Within LAK on r2SCAN geometries, an O atom (bonded to 2 Ga and 1 Zn at 1.81 to 1.97 Å) in amorphous Ga-Zn oxide (Ga:Zn = 2:1) (defect-free, quenched sample 7) (remark: such values missed their lab check; a learned potential made the glass) is found to have a ¹⁷O quadrupole coupling constant (C_Q) of 5.41 MHz.
An O atom (bonded to 1 In and 2 Ga; 3.51 Å from the defect) at interstitial H (charge -1; as H on metal; nearest metals Ga at 1.6 Å, Ga at 2.9 Å, In at 3.4 Å, In at 3.4 Å and Ga at 3.5 Å) in In-Ga-O in the amorphous phase (In:Ga at. ratio 1:5) was studied in r²SCAN (remark: such values missed their lab check; a learned potential made the glass; usually not the lowest form at this charge), where its ¹⁷O quadrupole coupling constant (C_Q) equals 5.32 MHz and its EFG tensor asymmetry equals 0.30.
Within r2SCAN ΔSCF on r2SCAN+rVV10 geometries, a surface O atom (bonded to Si, and to Ti of the adsorbate; level with the adsorbate-free surface's top heavy atom) beside the adsorbed product of the step O-H* + Ti(NMe2)4 → O-Ti(NMe2)3* + HNMe2 on (0001)-oriented 4H-SiC with a single OH attached to every outermost silicon atom (areal coverage of 1.02 per square nanometer) (remark: its lab check passed, but had no case like this; an idealized termination; the product may have lower forms) is found to have an O 1s core-level binding energy (CLBE, from the surface's pre-adsorption vacuum level, aligned to one measured peak) of 535.08 eV.
The band of the skeletal bend at C bonded to two C and O (mixed with the rock of CH3 bonded to C; C-C stretch of CH bonded to two C; the highest in wavenumber of 4 such; 2 modes per cell) at the reacting site after the step Si-H* + Ir(acac)3 → Si-Ir(acac)2* + Hacac on Si(100)-(2×1)-H phase with all dimers doubly occupied as H–Si–Si–H (computational cell 1.2 nm² in area) was studied in rev-vdW-DF2 (remark: not checked against measurements; the product may have lower forms), where its infrared intensity I⊥ (per cell, field perpendicular to the surface plane) equals 0.1 km/mol.
the Al(acac)I2* → AlI2* + acac* step on the aluminum-terminated Ni2Al3(10-11) surface (acac: acetylacetonate) was studied in RPBE//rev-vdW-DF2 (remark: this method puts whole depositions too far uphill), where its reaction energy relative to isolated adsorbed species, without coadsorbate interactions equals -0.21 eV.
The Al–Si complex (Al(Hf)–Si(Hf)) in baddeleyite-type HfO2 (charge 0, spin 1/2, about C1 symmetry, nucleus: Hf with 7 O at 2.05 to 2.20 Å, 2.2 Å from the atom with the most spin) was studied in DD-PBE0 on HSE06 geometries (remark: a lower, rearranged state exists; the isotropic part lacks core polarization), where its ¹⁷⁷Hf isotropic hyperfine parameter a_iso equals -17.7 MHz and its ¹⁷⁷Hf dipolar HFC A_dip (A∥ = A_iso + 2A_dip) equals -0.92 MHz.
One impact of a neutral 25 eV Xe atom on a-SiO2 bearing 4.1 Si–CH3 groups per nm² (incident along the normal, aimed at a point 0.1 Å from the highest Si atom, on a line that passes 1.28 Å from H 1.7 Å above the top and 1.40 Å from C 0.8 Å above the top, slab at 0 K, at the moment of the greatest force on the projectile) was studied in PBEsol on r2SCAN geometries (remark: not checked against measurements; one trajectory, not a mean; a learned potential made the glass), where its potential energy with respect to the substrate at rest and the projectile at infinite separation equals 9.62 eV.
CH3CN/Si-terminated CoSi2(111) with an Co precoverage of 2.7 nm⁻² (slab area 1.12 × 10⁻¹⁴ cm² per cell) was studied in rev-vdW-DF2, where its shortest adsorbate-to-substrate C–Co bond distance equals 1.90 Å, its shortest adsorbate-to-substrate N–Si bond distance equals 1.75 Å, its shortest adsorbate-to-substrate N–Co bond distance equals 2.03 Å, its length of the C–H bond in the adsorbed state equals 1.10 Å, its length of the C–C bond in the adsorbed state equals 1.51 Å and its length of the C–N bond in the adsorbed state equals 1.29 Å.